Calculated properties

We ran LAK on r²SCAN geometries on an O atom (neighbours Ga at 1.86 Å (which has 4 O), Ga at 1.93 Å (5 O), Ga at 2.02 Å (5 O); 2.68 Å from the defect) at an O vacancy with one H 2.9 Å away (charge 0; as H on metal; the missing O was bonded to 3 Ga; the metals nearest to the vacant site are Ga at 1.4 Å, Ga at 1.8 Å, Ga at 2.6 Å, Ga at 3.4 Å and Ga at 3.5 Å) in amorphous Ga2O3 (remark: a learned potential made the glass; this form is never the stable one in HSE06) and found that its s-orbital spin population in the atom's PAW sphere is 0.011 electrons and its p contribution to the atom's net spin in its projector augmented-wave (PAW) sphere is 0.122 electrons.
We ran RPBE on a C_{i}-V_{Al} pair in Al5W in P6322, hexagonal (Al vacancy at Wyckoff 2b) (remark: not checked against measurements) and found that its relative formation energy of C (most stable site = 0) under extreme Al-rich conditions, at which a native defect forms at no energy cost is 1.26 eV, its relative formation energy of C (most stable site = 0) under extreme W-rich conditions, at which a native defect forms at no energy cost is 0.78 eV and its defect formation energy relative to the lowest-energy C site, with chemical potentials halfway between their extremes is 1.02 eV.
When an O vacancy with 2 neighboring O replaced by 2 N, near the a-SiO2/a-InGaZnO4 interface (at a depth of 2.2 Å in amorphous InGaZnO4 from interface 1) is calculated with DFT-HSE06 (remark: one site in one model), the M_tot (spin) for charge state +2 is 2 μ_B and the highest Hirshfeld atomic spin density, on N, q = +2 is 0.79 μ_B.
When a Ge vacancy near the interface of pseudomorphic Ge on Si(001) (in Ge, 2.2 Å from interface 1, site coordinated by 4 Ge, E_F at the Ge VBM, chemical potential referenced to Ge) is calculated with DFT-r2SCAN (remark: one site in one model; not checked against measurements), the formation energy of the defect with charge q = 0 is 1.83 eV, the formation energy of the defect with charge q = -1 is 1.67 eV and the formation energy of the defect with charge q = -2 is 1.74 eV.
When Be migration by the vacancy mechanism in RhSi in Pnma (on Si's site, paired with a vacancy of Si, axes b < a < c) is calculated with RPBE on r²SCAN geometries (remark: not checked against measurements; activation energies built on it missed their lab check), the diffusion barrier along [010] is 0.74 eV, the E_m (3D), upper bound is 1.57 eV and the maximum saddle-point energy of the dopant-moving jumps, with the lowest dopant–vacancy pair as zero is 0.74 eV.
When an In atom (bonded to 6 O; 3.67 Å from the defect) at an O vacancy (charge +2; the missing O was bonded to 3 In; nearest metals In at 2.3 Å, In at 2.5 Å, In at 3.2 Å, In at 3.6 Å and In at 3.7 Å) in amorphous InZnO_x (In/Zn = 5/1) is calculated with DFT-r2SCAN (remark: such values missed their lab check, which had only other elements; a learned potential made the glass; includes a lasting rearrangement of the glass), the ¹¹⁵In quadrupole coupling C_Q (eQV_zz/h) is -276 MHz and the EFG asymmetry parameter η is 0.71.
When a C_{Si}-P_{Si} pair in 4H-SiC (4H polytype, charge 0, spin 1/2, on the quasi-cubic site of Si and the quasi-cubic site of Si, about C1 symmetry, nucleus: Si with 4 C at 1.88 to 1.90 Å, 2.67 Å from the atom with the most spin) is calculated with PBEsol on HSE06 geometries (remark: this charge is never the stable one), the ∫(ρ↑ − ρ↓) dV over the atom's Voronoi cell is 0.034 electrons.
When HCO on PF3-precovered Mo(110) (3.6 PF3/nm²) (periodic surface cell of 1.12 square nanometres) is calculated with rev-vdW-DF2 (remark: this method missed its lab check on clean surfaces), the formation energy E_f with respect to gaseous CH4, H2O and H2 is 0.17 eV and the coverage-induced change in adsorption energy from the clean surface (positive if weaker) is -0.02 eV.
When an O atom (of a hydroxyl; neighbours In at 2.25 Å (which has 6 O), In at 2.25 Å (6 O), In at 2.63 Å (6 O); H at 0.972 Å; 0.97 Å from the defect) at interstitial H (charge +1; as a hydroxyl; nearest metals Ga at 2.5 Å, In at 2.5 Å, In at 2.6 Å, In at 2.6 Å and In at 3.1 Å) in amorphous InGaO_x (In/Ga = 3/1) (broadening = 1 eV, energy calibrated to expt. ZnO peak) is calculated with LAK with a full core hole on r²SCAN geometries (remark: such values missed their lab check; a learned potential made the glass), the X-ray absorption onset E_onset at the O K edge (0.25 Mb criterion) is 533.61 eV, the center of mass of the O K-edge XAS spectrum between 528 and 548 eV is 538.85 eV, the position of the 1st of 2 absorption peaks at the O K edge is 535.6 eV and the E_peak (O K-edge XAS, 2nd of 2 peaks) is 538.1 eV.
We ran DFT-r2SCAN on an extra Ar atom in amorphous TiN (mean over cells, without zero-point energy) (remark: not checked against measurements; the glass itself settled at a site, which makes this unsure; a most stable site has a host atom moved to another place, and a lower one may have been missed; a site's energy may be too low, if the glass itself settled; a learned potential made the glass) and found that its insertion energy at the most favourable site per atom, with respect to Ar gas is 2.44 eV.
We ran BEEF-vdW on rev-vdW-DF2 geometries on an ordered monolayer of the amine C10H6F17N (R-NH2 → RNH2*, R = 1H,1H,2H,2H-perfluorodecyl) on bare Al(111) surface (remark: not checked against measurements; a thicker slab binds a little more weakly; a small difference, which magnifies errors) and found that its incremental reaction energy per added molecule (2.42 → 2.90 nm⁻², negative if exothermic) is -0.2 eV and its incremental reaction energy per added molecule (2.90 → 3.63 nm⁻², negative if exothermic) is -2.2 eV.
We ran RPBE//rev-vdW-DF2 on SiHCl3 adsorbed on Si-terminated tetragonal MoSi2(112) precovered with 3.6 (Cp) per nm² (periodic surface cell of 1.65 square nanometres) (remark: the same calculation in rev-vdW-DF2 missed its lab check on clean surfaces; the search may have missed a lower arrangement of the layer) and found that its adsorption energy E_ads (negative = bound) is 0.27 eV.
When gaseous NiHCl2I is calculated with ωB97X-D3(BJ) (remark: spin-contaminated; a species has a lower, rearranged form), the magnitude of the dipole moment is 0.80 D.
We ran binary-encounter-Bethe (BEB) theory on G0W0 levels//ωB97X-D3(BJ) on gaseous MgCp2(OH2) (name: aquabis(cyclopentadienyl)magnesium) (remark: not checked against measurements) and found that its Maxwellian electron-impact ionization rate coefficient at T_e = 2 eV is 1.9e-15 m³/s, its Maxwellian electron-impact ionization rate coefficient at T_e = 3 eV is 1.1e-14 m³/s, its Maxwellian electron-impact ionization rate coefficient at T_e = 5 eV is 5.5e-14 m³/s and its Maxwellian electron-impact ionization rate coefficient at T_e = 10 eV is 2.4e-13 m³/s.
We ran r²SCAN+rVV10 on rescaled r²SCAN geometries on He trapped at a vacancy of Si in WSi2 in I4/mmm (He next to 9 Si and 5 W) (remark: not checked against measurements) and found that its ZPE-uncorrected E_bind(He_i–vacancy) with attraction taken as positive is 3.85 eV and its E_b(He–vacancy) for interstitial He (positive = bound, incl. r²SCAN ZPE) is 3.90 eV.
We ran DFT-HSE06 on a B_{Ga}-Mn_{Ga} pair in wurtzite GaN in P63mc, hexagonal (charge +1, spin 3/2, about C1 symmetry, nucleus: Mn with 4 N at 1.87 to 1.94 Å, part of the defect and with the most spin) (remark: not checked against measurements) and found that its ⁵⁵Mn quadrupole coupling constant C_Q is -76.1 MHz and its EFG asymmetry parameter η is 0.60.
We ran HSE06 on r²SCAN geometries on interstitial Pd at the 90° Shockley partial in Ge in Fd-3m (Burgers vector 1/6⟨112⟩, line along ⟨110⟩, glide plane (111), core structure: glide set, with the double-period reconstruction, one defect per 16.1 Å of line) (remark: not checked against measurements; an electronic state is unsure) and found that its equilibrium charge state q at the dislocation core for E_F = E_VBM + E_g/2 is 0.00 e and its stable q (bulk site, E_F − E_V = E_g/2) is 0.00 e.
We ran r²SCAN+rVV10 on an isolated slab with 6 metal-atom layers built from bulk ferroelectric Pca21 ZrO2 in the (001) orientation (polar axis along c, 1×2 supercell (53 Å²) with 2 OH⁻ adsorbed on the positive surface and 2 H⁺ on the negative surface, 1 Mg substituting for Zr and 1 oxygen vacancy, dopants in the outermost cation layer of the positive polar surface) (remark: not checked against measurements; the doped film is only metastable; includes a lasting rearrangement of the host) and found that its layer-resolved mean bond-vector change on doping, cation layer 1 from the positive polar surface is 0.54 Å, its layer-resolved mean bond-vector change on doping, cation layer 2 from the positive polar surface is 0.15 Å, its layer-resolved mean bond-vector change on doping, cation layer 3 from the positive polar surface is 0.05 Å, its layer-resolved mean bond-vector change on doping, cation layer 4 from the positive polar surface is 0.02 Å, its layer-resolved mean bond-vector change on doping, cation layer 5 from the positive polar surface is 0.01 Å and its layer-resolved mean bond-vector change on doping, cation layer 6 from the positive polar surface is 0.00 Å.
When the removal of one surface atom as InCl2(g) on initially clean In0.5Ga0.5As(110) after adsorption of 11.0 Cl atoms per nm² (in-plane supercell area: 1.46 nm2) is calculated with RPBE//r²SCAN+rVV10 (remark: not checked against measurements; a rebuilt layer, which a real surface needn't reach; an upper bound; the alloy is an ordered stand-in), the E_removal (easiest site found, any ligands from the surface) is 2.38 eV.
We ran rev-vdW-DF2 on the reaction HfCp2Cl2* → HfCp2Cl* + Cl* on Hf/N-terminated HfN(100) (remark: the saddle has no imaginary mode on a rigid slab) and found that its length of the breaking Hf-Cl bond in the transition state is 4.89 Å, its net charge on the adsorbate at the saddle point (Bader partitioning) is -1.44 e and its ZPE correction to the forward barrier is -0.07 eV.
When the Mn impurity in a Σ3 [1-10](112) symmetric tilt boundary of FCC Cu (dopant on Cu site, 1.6 dopant atoms/nm²) is calculated with LDA + Landauer transport (remark: the same calculation in r2SCAN missed its lab check on pure metals' clean boundaries; the functionals differ widely on the added resistance; what a magnetic solute adds depends strongly on the functional; may not be converged), the spin-up specific resistance is 0.215 fΩ m² and the spin-down RA product is 0.534 fΩ m².
We ran DD-r²SCAN on a N_{O}-Si_{Y} pair in cubic Y2O3 in Ia-3, cubic (lowest-energy configuration for each charge state) (remark: not checked against measurements) and found that its defect relaxation volume for q = 0 is -12.9 Å³, its min. slope of formation energy vs. (001) biaxial tensile strain across orientational variants of the defect, charge 0 is 85 meV/%, its maximum dE_f/dε over defect orientations for biaxial tensile strain in the (001) plane, charge state 0 is 148 meV/%, its strain derivative of the defect formation energy for uniaxial stress along [110] (tensile strain positive), charge state 0, minimum over defect orientations is 12 meV/% and its highest slope of formation energy vs. tensile strain among defect orientations, uniaxial stress along [110], charge 0 is 67 meV/%.
We ran binary-encounter-Bethe (BEB) theory on G0W0 levels//ωB97X-D3(BJ) on gaseous SiFCl2I (name: dichlorofluoroiodosilane) (remark: not checked against measurements) and found that its electron ionization (EI) cross-section peak energy is 69 eV.
We ran PBEsol + harmonic transition-state theory on rescaled r²SCAN geometries and vibrations on P_{i} diffusion in Ni2Si in Pnma, orthorhombic (P on the Si site with that Si atom displaced, slowest direction, along [100]) (remark: not checked against measurements; the lowest interstitial has a host atom off its site, which may take a high barrier to reach; in the undisturbed crystal it would dissolve less, bind to vacancies more strongly and perhaps move faster; the small cell strains the saddle, raising its energy; most of the impurity would be trapped at vacancies, so a measured diffusivity would be lower; reaching this path from the most stable site may cost more) and found that its base-10 logarithm of the diffusivity D (m²/s) at 100 °C is -20.7, its base-10 logarithm of the diffusivity D (m²/s) at 400 °C is -14.4, its base-10 logarithm of the diffusivity D (m²/s) at 800 °C is -11.5, its diffusion activation energy Q (from the slope of the Arrhenius plot at 400 °C) is 1.03 eV and its common logarithm of the diffusion frequency factor D₀ in m²/s at 400 °C is -6.6.
We ran DFT-r2SCAN on an O atom (neighbours Ga at 1.96 Å (which has 4 O), Ga at 1.98 Å (4 O), Zn at 1.98 Å (4 O), Zn at 2.24 Å (4 O); 2.81 Å from the defect) at an O vacancy (charge +2; the missing O was bonded to 2 Ga and 2 Zn; nearest metals Zn at 2.1 Å, Ga at 2.5 Å, Zn at 2.5 Å, Ga at 3.3 Å and Ga at 3.3 Å) in amorphous mixed oxide of indium, gallium and zinc in the atomic proportions 1:3:6 (remark: not checked against measurements; a learned potential made the glass; includes a lasting rearrangement of the glass; without the cell's charged background, about 0.2 eV higher per unit of positive charge; with the core hole its sign may differ) and found that its O 1s binding energy shift in the initial-state approximation, relative to the O mean in the pristine film is 0.93 eV and its initial-state contribution to the O 1s binding energy shift, referenced to the same atom with no defect present is 1.31 eV.
When the gas-phase oxidative addition Rh(CH2CHCH2)(CO)2 + N2H4 → Rh(CH2CHCH2)(NH2)2(CO)2 is calculated with PW6B95-D3(BJ)//ωB97X-D3(BJ) (remark: the same calculation in ωB97M-V missed its lab check on activation energies; spin-contaminated), the singlet TS enthalpy relative to isolated reactants (T = 298 K) is 194.2 kJ/mol.
When In_{Al} in Ni2Al3 in P-3m1, trigonal (lowest-energy inequivalent site, rich limits bounded by the elemental phases or spontaneous vacancy formation, competing compounds not considered) is calculated with RPBE on r²SCAN geometries (remark: not checked against measurements), the heat of solution of bulk indium at the Ni-rich limit is 0.07 eV and the heat of solution of bulk indium at the Al-rich limit is 1.06 eV.
We ran RPBE on r²SCAN geometries on substitutional Bi on the Hf site in amorphous Hf41Si11N48 (site-averaged) (remark: not checked against measurements; a learned potential made the glass; only 2 sites gave a value; sites were chosen for an easy hop of the host's atom) and found that its vacancy binding energy, E_b, with a neighbouring Hf vacancy (positive if attractive) is -0.26 eV and its ΔE_a vs Hf self-diffusion, vacancy hop (barrier difference − binding) is -0.36 eV.
We ran r²SCAN on r²SCAN+rVV10 geometries on 2H-MoTe2 (space group P63/mmc) with Ta replacing 4.17% of the Mo atoms (5.4×10²⁰ cm⁻³) (layered crystal in bulk form, neutral dopant superlattice, r2SCAN+rVV10 cell parameters of the undoped host, SOC excluded) (remark: the same calculation in HSE06 missed its lab check; the sampled k-points may miss some valleys) and found that its hole optical effective mass (undoped host, same hole concentration, jellium background) is 1.25 m_0 and its bare plasma energy of the undoped host with the same number of holes in jellium is 0.772 eV.
When a Mg_{Zr}-H_{i} pair in monoclinic ZrO2 (charge 0, spin 1/2, about C1 symmetry, nucleus: Mg with 6 O at 2.05 to 2.35 Å and 1 H at 2.12 Å, part of the defect, 2.56 Å from the atom with the most spin) is calculated with PBEsol on HSE06 geometries (remark: this charge is never the stable one), the ²⁵Mg quadrupolar coupling constant C_Q is -4.45 MHz and the ∫(ρ↑ − ρ↓) dV over the atom's Voronoi cell is 0.002 electrons.
We ran PBEsol ΔSCF on r²SCAN+rVV10 geometries on a C atom (in C11H24N3Zr; bonded to 3 H and N; one of 5 alike) of reacted ZrCp(NMe2)3 (turned into C11H24N3Zr (with H from the slab, on Hf and O)) on hydroxylated monoclinic HfO2(001), with 7.6 bridging OH per nm² (coverage 0.95 per nm²) (remark: its lab check passed, but had no case like this; other products may be lower) and found that its C 1s BE (vs. E_vac of the adsorbate-free surface, one-point calibration to experiment) is 290.71 eV.
When anatase TiO2 with 2 Y for Ti and 1 Mo for Ti in 16 formula units (lowest arrangement found, stress-free, space group P1, the ideal anatase cell's axes a ≤ b, single domain at 0 K and fixed strain) is calculated with DFT-PBEsol (remark: the same calculation in r2SCAN+rVV10 missed its lab check; the cell is polar, so this may be a frozen ferroelectric's response), the minimum principal static relative permittivity is 23.4, the second-largest eigenvalue of the total (electronic + ionic) dielectric tensor is 47.2 and the largest principal zero-frequency dielectric constant is 50.8.